DFT results

DFT (r2SCAN) gives Heusler TiCo2Al [Fm-3m] (+1.2% biaxial strain in the (001) plane) a min. optical phonon freq. at Γ (imag. as negative) of 226.7 cm-1. r2SCAN+D3(BJ) gives orthorhombic Sr2PtO4 [Cmmm] a highest Γ-point phonon frequency of the simulation cell of 533.8 cm-1. PET-OMat-S (machine-learned potential) predicts that cubic Ag3Ga [Pm-3m] (-1.6% (111) biaxial strain) (remark: without LO-TO splitting) has a top zone-centre optical mode of 165 cm-1. DFT (r2SCAN) predicts that cubic Co3InC [Pm-3m] (remark: doubtful: a missing or small moment may come from starting with too little spin, or none) has an atomic volume of 11 Å³/atom. vdW-DF-C09 gives monoclinic Ca3NbVO8 [Cm] an atomic volume of 14 Å³/atom. DFT (r2SCAN) predicts that CrCu4 [C2/m] has a DOS within ~0.4 eV of E_F of 0.623 states/eV per atom and a highest Γ-point phonon frequency of the simulation cell of 278.4 cm-1. DFT (LDA) predicts that rhombohedral LiRhSe2 [R-3m] (remark: doubtful) has a m_e* of 0.61 m_e. DFT (r2SCAN) predicts that cubic K2SCl6 [Fm-3m] has an atomic volume of 25 Å³/atom. DFT (PBEsol) gives monoclinic Ge5S3Te2 [C2/m] a min. optical phonon freq. at Γ (imag. as negative) of -111.3 cm-1. DFT (r2SCAN) predicts that Sc2InAlN4 [Pm] (-2% uniaxial strain along [010]) has a static relative permittivity of 12. DFT (PBEsol) predicts that trigonal BaZnCu2P2 [P-3m1] has an atomic volume of 17 Å³/atom. AM05 gives rhombohedral Al7P2As3Sb2 [R3m] (remark: doubtful: it includes the strain energy of another functional's geometry) an E_form of -0.3 eV atom⁻¹.